Q: What does r2SCAN+rVV10 give for a sheet of PbGeI4 (C2/m) (2 layers)?
A: The cleaving energy is 0.21 J/m2.

Task: estimate the PBEsol result for a (11-20)-oriented Cs4BeP2 surface (R-3m, rhombohedral) (12.0 Å film).
Answer: calculated direct band gap 0.743 eV

Task: estimate the SevenNet-0+D3(BJ) (machine-learned potential) result for a neutral Mg vacancy (site 4 of 4) in Mg7ZnO8 (P4/mmm) (32-atom cell, from the pure elements).
Answer: defect formation enthalpy ΔHf 8.07 eV

Task: estimate the HSE06 result for V5Al3 (I-4m2, tetragonal) (remark: doubtful: it includes the strain energy of another functional's geometry).
Answer: formation enthalpy -0.26 eV per atom